| Crystal | Space group | Theory | ΔE_f [eV per atom] |
|---|---|---|---|
| Mg2HgN2 | C2/m | DFT-r2SCAN | -0.33 |